Calculated properties

| formula | symmetry | functional | remark | net moment [μB per atom] |
|---|---|---|---|---|
| MnAu2TeO6 | C2, no. 5 | r2SCAN+U | - | 0.00 |
| Zr5Si3C | P63/mcm | r2SCAN | - | 0.00 |
| LiNi2Ga3 | P4/mmm | r2SCAN | - | 0.00 |
| Zr2CdC | P63/mmc, no. 194 | r2SCAN | - | 0.00 |
| KBa7Ni9Ru3Zn4GeAs15 | Pmm2, no. 25 | r2SCAN | - | 0.02 |
| LiLa7Ni8O16(O2)8 | P1 | r2SCAN+U | the magnetic order is undecided | 0.00 |
| Ba2Pt | Pnma | r2SCAN+rVV10 | - | 0.00 |
| BaPd2Pt6HgSi8 | P1, no. 1 | PBEsol | - | 0.00 |